DFT results

| Formula | Space group | Method | ε_1 at 633 nm | ε″(633 nm) |
|---|---|---|---|---|
| antiperovskite Ce3AlN | - | DFT (r2SCAN) | -5.7 | 18 |
| Ca3Cu4Ga2 | C2/m | DFT (r2SCAN) | -8.9 | 17 |